First-principles data

| compound | symmetry | method | heat of formation [eV/atom] |
|---|---|---|---|
| RbAu(SO₄)₂ | P-1 | DFT-r2SCAN | -1.33 |
| copper nickel manganese oxide (Cu₂NiMn₃O₈) | R-3m | r²SCAN+U | -1.54 |
| potassium manganese phosphide (KMnP) | P4/nmm | DFT-r2SCAN | -0.70 |
| Te₃Se₄ | C2/m | r²SCAN+rVV10 | 0.11 |
| manganese gallium oxide (MnGa₄O₈) | C2/m | r²SCAN+U | -2.09 |
| magnesium aluminum chloride (MgAl₂Cl₈) | C2/c | r²SCAN+rVV10 | -1.94 |
| AgMgP₂O₇ | C2 | DFT-r2SCAN | -2.18 |
| Sr3DyRhO6 | R-3c | DFT-r2SCAN | -2.83 |